First-principles data

compound; symmetry; theory; average DOS within approximately ±0.2 eV of the Fermi level [states/eV per atom]
LaIr2Ga2; P4/nmm; HSEsol; 0.340